| Crystal | Functional | Remark | Computed E<sub>g</sub> (incl. band tails) [eV] |
|---|---|---|---|
| amorphous In-Ta oxide (In:Ta = 5:1) | DD-PBE0 | a learned potential made the glass; not checked against measurements; larger cells give narrower gaps | 3.25 |